First-principles data

Task: estimate the the study of a defect (r²SCAN, against HSE06's band edges, with one trapped carrier's self-interaction removed) result for phosphorus incorporated on the chromium sublattice in Ba2CrO5 in C2/m, #12.
Answer: energy of formation of the defect with the Fermi energy at the gap centre, in the growth limit that favours it 1.01 eV

Q: What does the study of a defect (r²SCAN, against HSE06's band edges, with one trapped carrier's self-interaction removed) give for magnesium at an interstitial site in rutile titanium dioxide?
A: The energy of formation of the defect with the Fermi energy at the gap centre, in the growth limit that favours it is -0.93 eV and the interstitial E_f at EF = Eg/2 (elemental chemical potential) is -3.54 eV.